Computed values

| formula | method | remark | reaction energy relative to isolated adsorbed species, without coadsorbate interactions [eV] |
|---|---|---|---|
| loss of a C atom from CC(O)O* to the Ir(100) surface, leaving CO2* + C* | optB88-vdW//rev-vdW-DF2 | not checked against measurements | -0.42 |
| reaction Al(C2H5)2(Cp)* → Al(C2H5)(Cp)* + C2H5* on Al-terminated NiAl(100) | RPBE//rev-vdW-DF2 | this method puts whole depositions too far uphill; an adsorbate's ring lies on the surface, and has nearly left its metal | -0.51 |